Simulation summary

Calculations on C₇H₄F₂Se (P2₁/m) with r²SCAN+D3(BJ)-ATM (remark: doubtful) yield a hole effective mass (harmonic mean over directions) of 7.246 m0.
With DFT-LDA, we obtain for Sr₂AsCl (R3̄m) a hole effective mass (harmonic mean over directions) of 0.549 m0, a G_Hill of 22.88 GPa, a Hill Young's modulus EH of 57.42 GPa, a C11 of 77.18 GPa and a C12 of 24.36 GPa.
With PBEsol+D3(BJ), we obtain for the sodium calcium lutetium hydride NaCaLuH₆ (P6̄) (+1.6% biaxial strain parallel to (112̄0), zero out-of-plane strain) (remark: doubtful) a hole effective mass (harmonic mean over directions) of 1.245 m0.
Calculations on ordered NaCdAs₀.₅P₀.₅ (P4̄m2) with r²SCAN (remark: doubtful: the gap is so narrow that the bands may be inverted) yield a hole effective mass (harmonic mean over directions) of 0.070 m0.